| Crystal | Symmetry | Case | Functional | Remark | IP [eV] |
|---|---|---|---|---|---|
| InGaS2 | R3m | sheet, 3 layers | r²SCAN+rVV10 | doubtful | 5.64 |
| GeSiO4 | P2/c | (001) surface, 7.0 Å slab | GGA-PBE | - | 7.20 |
| Ga2TeSe | P63mc | atomically thin sheet, 2-layer | HSE06@PBE | doubtful | 5.17 |
| black arsenic | - | atomically thin sheet, 5-layer | r²SCAN+D4 | - | 4.47 |
| Al5InGa2Se8 | - | sheet | HSE | doubtful | 6.35 |
| PbSnSTe | R3m | (11-20) surface, 4.3 Å film | HSE | - | 4.99 |
| CrCl3 | - | sheet | MS2 | - | 7.29 |
| GaInO3 | R-3 | (0001) surface, 14.1 Å film | GGA-PBEsol | - | 6.22 |
| monoclinic GaAlO3 | C2/m | (001) surface, 5.5 Å film | DFT-LDA | - | 7.31 |
| Bi2Mg2Ca | P-3m1 | (0001) surface, 22.8 Å slab | SCAN | - | 3.82 |
| zinc-blende boron phosphide | F-43m | (110) surface, 16.0 Å slab | r²SCAN+D3(BJ) | - | 5.68 |
| Cd2SSe | P3m1 | (11-20) surface, 8.6 Å slab | GGA-PBE | - | 5.97 |
| KCsTe3 | Cmc21 | (110) surface, 13.9 Å slab | PBE+D3 | - | 4.31 |
| LiBSe2 | P3m1 | (11-20) surface, 5.3 Å slab | PBE+D3(BJ) | - | 5.04 |
| WSSe | P-3m1 | atomically thin sheet, layer number N = 1 | DFT-LDA | doubtful | 6.03 |
| InSc3N4 | R-3m | (11-20) surface, 6.4 Å slab | r²SCAN | - | 4.09 |